First-principles data

| formula | system | method | remark | result |
|---|---|---|---|---|
| W(110)-(2×1)-O, 0.5 ML O in threefold hollow sites | recoil ejection of WO from the surface, outward-normal kick to the whole WO group incl. shared ligands, 10 W-W and 2 O-W bonds to the surface, W 1.20 Å below the highest atom, 1.13 nm² cell, 0 K, single trajectory at 10.74 eV recoil, departing fragment = kicked atoms plus ligands still attached, minus any that broke away | r²SCAN molecular dynamics | - | rise of the departing fragment at a time of 202.41 fs 3.51 Å; rise of the departing fragment at a time of 268.41 fs 4.00 Å; rise of the departing fragment at a time of 349.4 fs 4.50 Å |
| reconstructed OH-terminated amorphous InGaZnO4 after substitution of OH by Cl at an areal density of 3.4 nm⁻² | recoil ejection of InCl from the surface, simulated at 0 K in a 1.16 nm² cell, one trajectory: InCl (4 In-O bonds to the surface, In 1.89 Å below the highest atom) kicked as a whole along the outward normal with 14.02 eV, the departing fragment being the kicked atoms plus any ligands held on them, less any that have broken away | r²SCAN molecular dynamics | a learned potential made the glass | rise of the departing fragment at a time of 13.3 fs 0.55 Å; rise of the departing fragment at a time of 25.3 fs 1.02 Å; rise of the departing fragment at a time of 40.3 fs 1.55 Å; rise of the departing fragment at a time of 55.3 fs 2.02 Å; rise of the departing fragment at a time of 73.3 fs 2.51 Å; rise of the departing fragment at a time of 95.8 fs 3.02 Å |
| Ge(100)-(2×1), with one Cl on each dimer atom | recoil ejection of GeCl from the surface, kick 25° from the outward normal at a random open azimuth to the group GeCl as a whole, which has 3 Ge-Ge bonds to the surface and whose Ge lies 2.03 Å below the highest atom, 1.28 nm² cell at 0 K, one trajectory after a recoil of 6.356 eV, the departing fragment being the kicked atoms with any ligands that hung on them, less any that have broken away | r²SCAN molecular dynamics | - | rise of the departing fragment at a time of 198.44 fs 3.53 Å; rise of the departing fragment at a time of 242.41 fs 4.01 Å; rise of the departing fragment at a time of 304.89 fs 4.51 Å; rise of the departing fragment at a time of 354.01 fs 5.02 Å |
| initially clean Al(110) surface with Br at a coverage of 6.7 × 10¹⁴ cm⁻² | recoil ejection of Al from the surface, kick along the outward normal to the Al atom, which has 7 Al-Al and 2 Al-Br bonds to the surface and lies 2.24 Å below the highest atom, 0.90 nm² cell at 0 K, one trajectory after a recoil of 9.541 eV, the departing fragment being the kicked atoms with any ligands that hung on them, less any that have broken away | r²SCAN molecular dynamics | - | rise of the departing fragment at a time of 239.16 fs 3.55 Å; rise of the departing fragment at a time of 256.16 fs 4.00 Å |
| Br-substituted a-HfO2 that started with 6.7 OH per nm², with 0.8 Br per nm² replacing OH | recoil ejection of HfBr from the surface, simulated at 0 K in a 1.19 nm² cell, one trajectory: HfBr (6 Hf-O bonds to the surface, Hf 2.37 Å below the highest atom) kicked as a whole along the outward normal with 15.79 eV, the departing fragment being the kicked atoms plus any ligands held on them, less any that have broken away | r²SCAN molecular dynamics | may be off, as the trajectory didn't conserve energy well; a learned potential made the glass | rise of the departing fragment at a time of 150.11 fs 3.51 Å; rise of the departing fragment at a time of 184.43 fs 4.01 Å; rise of the departing fragment at a time of 214.43 fs 4.51 Å; rise of the departing fragment at a time of 243.85 fs 5.01 Å; rise of the departing fragment at a time of 274.93 fs 5.52 Å |
| reconstructed OH-terminated amorphous Al2O3 after substitution of OH by F at an areal density of 5.4 nm⁻² | recoil ejection of AlF from the surface, single trajectory, E_recoil = 21.57 eV, AlF with its bridging ligands kicked collectively along the outward normal, 3 Al–O + 1 F–Al bonds to the surface, Al depth 2.24 Å below the top atom, cell area 1.11 nm², 0 K, leaving fragment = kicked atoms + ligands still attached − any lost | r²SCAN molecular dynamics | a learned potential made the glass | rise of the departing fragment at a time of 5.72 fs 0.54 Å; rise of the departing fragment at a time of 11.66 fs 1.07 Å; rise of the departing fragment at a time of 16.81 fs 1.50 Å; rise of the departing fragment at a time of 24.27 fs 2.08 Å; rise of the departing fragment at a time of 30.82 fs 2.52 Å; rise of the departing fragment at a time of 39.83 fs 3.04 Å |